Q: What does r2SCAN meta-GGA give for Sc₃GeS₂ in Immm, #71?
A: The compression modulus is 94 GPa.

Q: What does r2SCAN meta-GGA give for BaBeSiO2F4 in P21?
A: The compression modulus is 26 GPa.